Simulation summary

Task: estimate the B3LYP-D4/C-PCM result for the first transition state for Si-N bond breaking in aqueous etching of SiCN (cluster model Si(CH3)(OH)2-NHSiH3, H2O attack assisted by NH3) (3 further explicit waters, etchant at 1 mol/L, associative path; at this point: Si-O forms and H transfer).
Answer: Si-N distance (bond to the leaving group) 1.738 Å, magnitude of the imaginary frequency 661 cm-1, Si-O distance (forming bond) 1.982 Å and angle between the forming bond and the bond to the leaving group 85 degrees